First-principles data

Formula	Method	Remark	Result	lab value
Au(110)/cubic CdS(110) interface	r²SCAN+rVV10 with HSE06 band edges	this method failed a lab check: a barrier's change between two metals on one substrate	n-type SBH 0.628 eV; p-type SBH 1.48 eV	Au on CdS: Schottky barrier for electrons = 0.78 eV (300 K, vacuum cleaved, photoresponse)
P6/mmm LaCu2(10-10) on Imma Zn2SnO4(010) [spinel (110)]	r²SCAN+rVV10 with HSE06 band edges	this method failed a lab check: a barrier's change between two metals on one substrate	n-type SBH -0.180 eV; p-type SBH 3.00 eV	-
Ti(0001) on LaScO3(001) (orthorhombic perovskite structure)	r²SCAN+rVV10 with HSE06 band edges	-	n-type SBH 1.09 eV	-
Ti(101̄1)/V₂MoO₈(010) interface	r²SCAN+rVV10 with HSE06 band edges	this method failed a lab check: a barrier's change between two metals on one substrate	n-type SBH -0.119 eV; p-type SBH 2.07 eV	-